Computed values

- CaAgZn3 (I4mm): DFT-r2SCAN electrons per atom (filled shells, Ag 4d) 9.9, band centre from the Fermi level (filled shells, Ag 4d) -5.28 eV, electrons per atom (filled shells, Zn 3d) 10, band centre from the Fermi level (filled shells, Zn 3d) -7.51 eV
- Sr8AsP5 (I-4): r2SCAN+rVV10 reflectance (450 nm) 33 %, reflectance (550 nm) 20 %, reflectance (633 nm) 15 %, reflectance (650 nm) 14 %
- MoRhCu (Imm2, orthorhombic): DFT-r2SCAN wavelength (dip in reflectance) 630 nm, reflectance (dip in reflectance) 57 %
- FeRhSb4 (P-1, triclinic): DFT-r2SCAN largest spin moment within a sphere 1.90 μB
- delafossite AgScO2 (R-3m): DFT-r2SCAN distance to the next valence band 1.01 eV
- Ti2TeS2 (P21/m): DFT-r2SCAN shear modulus 30.7 GPa, Young's modulus 75.9 GPa, Poisson ratio 0.24, density 4.40 g/cm³, hydrostatic bulk modulus 46.1 GPa, universal anisotropy index 0.90
- NdMg2Ni9 (R-3m): DFT-r2SCAN states at the Fermi level per eV per atom of its element (Nd 5d) 0.30, states at the Fermi level per eV per atom of its element (Ni 3d) 0.71
- TlPuBr4 (C2/m): r2SCAN+rVV10 sizes of spin moments (with spin-orbit coupling, Pu) 4.62 μB, net spin moment (with spin-orbit coupling) 4.85 μB per formula unit
- Sm2HfS5 (Pnma, orthorhombic): DFT-r2SCAN distance to the next valence band 0.17 eV
- Na2CrTi2S6 (C2/m, monoclinic): DFT-r2SCAN electron mass (at 5° from a) 0.53 m_e, electron mass (along b) 1.4 m_e, electron mass (at 5° from the normal to the ab plane) 2.6 m_e
- Li2CeFeH8 (P2/m, monoclinic): DFT-r2SCAN states at the Fermi level 0.16 per eV per atom
- HfZrTiNi4As4 (Pm, monoclinic): DFT-r2SCAN formation energy -0.80 eV per atom
- GdFeO3-type BiMnO3: r2SCAN+U field gradient Vzz (Bi) -12.4 ×10²¹ V/m², field gradient's asymmetry (Bi) 0.34, quadrupole coupling size (Bi) 126 MHz, highest NQR line (Bi) 20.8 MHz, field gradient Vzz (Mn) -1.29 ×10²¹ V/m², field gradient's asymmetry (Mn) 0.73
- MoPd6Sn (P4/mmm, tetragonal): DFT-r2SCAN formation energy -0.23 eV per atom
- Ca5Au12Al2 (C2/m): DFT-r2SCAN states at Fermi level with spin-orbit coupling 0.35 per eV per atom
- Zr10MnBi5 (I422, tetragonal): DFT-r2SCAN states at Fermi level with spin-orbit coupling 0.71 per eV per atom
- AlThI (P-3m1, trigonal): r2SCAN+rVV10 volume 31.3 Å³ per atom
- NaSi3As3 (Pbam, orthorhombic): DFT-r2SCAN mean Bader charge (Na) 0.86 e, mean Bader charge (Si) 0.79 e, mean Bader charge (As) -1.07 e
- LaPd4Zn (Cmmm, orthorhombic): DFT-r2SCAN shear modulus 44.4 GPa, Young's modulus 120 GPa, Poisson ratio 0.35, density 9.65 g/cm³, hydrostatic bulk modulus 130 GPa, universal anisotropy index 0.57
- UMo13P9 (P-6m2): DFT-r2SCAN states at Fermi level with spin-orbit coupling 0.46 per eV per atom
- Na4Ga2S5 (P21/c): DFT-r2SCAN mean Bader charge (Na) 0.87 e, mean Bader charge (Ga) 1.30 e, mean Bader charge (S) -1.21 e
- BaBi3Sb (P-1, triclinic): r2SCAN+rVV10 nearest neighbours (Sb–Sb) 2.92 Å, nearest neighbours (Bi–Sb) 3.03 Å, nearest neighbours (Bi–Bi) 3.11 Å, nearest neighbours (Ba–Sb) 3.49 Å
- Cs2SiH5F (I4mm, tetragonal): DFT-r2SCAN electrons per atom (filled shells, Cs 5p) 6.0, band centre from the valence band top (filled shells, Cs 5p) -7.65 eV, electrons per atom (filled shells, Si 3p) 2.4, band centre from the valence band top (filled shells, Si 3p) -3.58 eV, electrons per atom (filled shells, H 1s) 1.3, band centre from the valence band top (filled shells, H 1s) -2.28 eV
- Rb2CrBr6 (Fm-3m, cubic): r2SCAN+U+rVV10 mean Bader basin volume (Rb) 27.2 Å³, mean Bader basin volume (Cr) 9.9 Å³, mean Bader basin volume (Br) 34.7 Å³